crystal  symmetry  system  method  remark  defect formation enthalpy ΔH_f [eV]
ZrPCl  P3m1, #156  neutral chlorine monovacancy (V_Cl), (0001) biaxial strain ε = +2.4%, 27-atom cell, relative to the pure elements  r²SCAN+D3(BJ)-ATM  -  4.19
InAlSb2  P3m1, #156  neutral antisite aluminum on the indium sublattice (Al_In), 36-atom host supercell, chemical potentials taken from the elemental phases  PET-OMat-S (machine-learned potential)  -  -0.11
CuGaSTe  R3m, #160  neutral sulfur self-interstitial (S_i), 28-atom host supercell, chemical potentials taken from the elemental phases  vdW-DF-cx  doubtful: it includes the strain energy of another functional's geometry  1.39
Ti4IrNi3Si4  Pm  neutral Ir-on-Ni antisite (site 3 of 3), 24-atom cell, from the pure elements  PBEsol  -  -0.22
InCuGa2O4  P-6m2, #187  neutral oxygen self-interstitial (O_i), 32-atom host supercell, chemical potentials taken from the elemental phases  MACE-MPA-0 (machine-learned potential)  -  -1.51
gamma-TiCu  P4/nmm  neutral Ti vacancy, 32-atom cell, Ti-rich  PBE  -  2.78
lithium aluminum disulfide (LiAlS2)  P3m1, #156  neutral lithium self-interstitial (Li_i), 36-atom host supercell, chemical potentials taken from the elemental phases  MACE-MPA-0 (machine-learned potential)  -  -1.02
TaNbP2  Imm2, #44  neutral phosphorus monovacancy (V_P) (next to 4 Nb and 2 Ta), -2% equibiaxial strain parallel to (001) ({001} of the underlying tetragonal lattice), 36-atom simulation cell, pure elements as reservoirs  PET-OMat-S+D3(BJ) (machine-learned potential)  -  4.45